ordered LaBr$_{2}$I$_{0.5}$Cl$_{0.5}$ [Amm2, orthorhombic], at 1 GPa | DFT-HSE06 | calculated E$_{g}$: 3.32 eV
CaCuGeSi2 [I4mm] | DFT-HSE06 | calculated E$_{g}$: 0.00 eV
CaIr$_{2}$Al$_{3}$ [P4/mmm, tetragonal] | DFT (LDA) | calculated E$_{g}$: 0.00 eV
ordered Mg$_{0.5}$Zn$_{0.5}$Te [I$\bar{4}$2d, tetragonal], biaxially strained by -1% in the (110) plane | DFT-HSE06 | calculated E$_{g}$: 2.71 eV
Bi$_{2}$InSe$_{4}$Cl [C2/m, monoclinic] | DFT-HSE06 | calculated E$_{g}$: 1.65 eV
Lu$_{3}$CuO$_{6}$ [P$\bar{1}$, triclinic], +3% [100] uniaxial strain, lateral dimensions fixed | vdW-DF-C09 | calculated E$_{g}$: 0.42 eV
CdZn5STe3Se2 [Cm] | DFT-HSE06 | calculated E$_{g}$: 1.67 eV
BeZn$_{4}$S$_{4}$Te [R3m, rhombohedral], -1.2% axial strain in the [11$\bar{2}$0] direction | HISS | calculated E$_{g}$: 1.49 eV